crystal, space group, case, functional, remark, ω_max(Γ) [cm^-1]
KH₂PO₃S, Cm, -0.5% (010) biaxial strain, GGA-PBEsol, without LO-TO splitting, 2274
AlGaAsSb, R3m, sheared by +2.25% between the [0001] and [11̄00] axes, GGA-PBEsol, without LO-TO splitting, 351
Zn₂NCl, P3m1, +2% (0001) biaxial strain, SevenNet-0+D3(BJ) (machine-learned potential), without LO-TO splitting, 546
Li2TaNbO6, Pmm2, -, GGA-PBEsol, without LO-TO splitting, 874
GeSi₅C₆, P31m, -, GGA-PBE, without LO-TO splitting, 826
sodium tetrafluoroscandate (NaScF₄), R3̄m, -, GGA-PBE, without LO-TO splitting, 471
molybdenum(IV) selenide (MoSe₂), -, "two-dimensional structure, -1.5% equibiaxial in-plane strain", PET-OMAD-S (machine-learned potential), without LO-TO splitting, 361
WHfSi, F4̄3m, -, MACE-MPA-0 (machine-learned potential), without LO-TO splitting, 238
Al₂GaPd₂Pt, Cmmm, -, PET-OMat-S (machine-learned potential), without LO-TO splitting, 288
GaIn₂AsSb₂, P3m1, at a pressure of 6 GPa, RPBE, without LO-TO splitting, 225
TeO3, R-3c, -4.5% biaxial strain in the (0001) plane, GGA-PBEsol, without LO-TO splitting, 808
SnSi4C5, R3m, at 3 GPa, GGA-PBE, without LO-TO splitting, 923